Calculated properties

SrCaO2 in P4/mmm | MN12-SX | calculated smallest direct gap: 4.909 eV
Zr₄Mo₄Al₃Ga in Amm2, -1.2% (001) biaxial strain | r2SCAN | lattice constant a: 5.337 Å | lattice constant b: 5.338 Å | lattice constant c: 15.01 Å | density: 6.986 g/cm³ | mean distance to the nearest neighbour: 2.714 Å | shortest distance from Ga to its first shell of neighbours: 2.717 Å